Simulation summary

CsCl-type TiRu, +2.4% uniaxial strain along [110]
functional: r2SCAN
calculated band gap: 0.00 eV
expt.: unstrained TiRu (B2, Pm-3m): band gap = 0 eV (a metal, no gap)

Mo2CoNiSi2 (space group R-3m, rhombohedral)
functional: PBEsol
calculated band gap: 0.00 eV